* Fe2Co4Pd (R3m): EAM (force field) wavenumber of the lowest-lying optical phonon at the Brillouin zone centre (negative if imaginary) 48.19 cm^-1